Calculated properties

| formula | space group | system | theory | remark | result |
|---|---|---|---|---|---|
| tetragonal Cd₂Mg₂Te₅Zn | I-4m2, no. 119 | In_Cd, 25% In substitution | LDA | doubtful | total magnetization of the cell 0.000 Bohr magnetons; maximum site-projected spin moment 0.000 Bohr magnetons |
| tetragonal Co₅TaV₂ | I4/mmm, no. 139 | (100)-oriented surface, d_slab = 7.2 Å | MACE-MPA-0 (machine-learned potential) | - | surface energy σ 2.6 J/m^2 |